At the DFT (r2SCAN) level, Sr3HfZr2O9 in P4/mmm (+2% uniaxial deformation along [001], cell otherwise fixed) shows a calculated E_gap of 3.9 eV.
According to DFT (PBEsol), Mg2CdZnO4 in P3m1 (+2.25% shear deformation between [1-100] and [0001]) (remark: without LO-TO splitting) has a highest Γ-point phonon frequency of 620 1/cm.
At the DFT (PBEsol) level, InAlMgO4 in R3m shows a calculated E_gap of 2.6 eV.
At the DFT (PBE) level, B2 PtAl in Pm-3m ((001) in-plane biaxial strain of +0.75%) shows a wavenumber of the lowest-lying optical phonon at the Brillouin zone centre (negative if imaginary) of 205.6 1/cm.
According to PBE+D3(BJ), O1-NiO2 in P-3m1 (-0.5% biaxial strain in the (0001) plane) has an elastic strain energy of 0.727 meV per atom and a mean in-plane normal stress in the tension-positive convention of -1.974 GPa.
According to DFT (r2SCAN), Au in Fm-3m (at 4 GPa) has a mean density of states in a window of roughly ±0.2 eV centred on E_F of 0.267 states/eV per atom and an average electron speed at the Fermi level of 14.36 10⁵ m/s.
At the PET-MAD-S 1.6 (machine-learned potential) level, Al3As2Sb in Imm2 (+2.25% shear strain between [100] and [001]) shows an elastic strain energy of 2.028 meV per atom and a τ of 1.098 GPa.
Experimentally, unstrained BaTiO3 (P4mm) has an electron mass of 6.5 m_e. At the DFT (PBE) level, cubic BaTiO3 (+5.4% shear deformation between [001] and [110]) shows an average electron effective mass of 0.59 m0.